DFT results

BEEF-vdW predicts that a (10-11) film of Al (about 11 Å thick, with Co for the outermost Al) has a theoretical band gap of 0.00 eV.
HISS predicts that tetragonal Zr2AuAg (1 0 0) [#139] (6.3 Å thick film) has a theoretical band gap of 0.00 eV.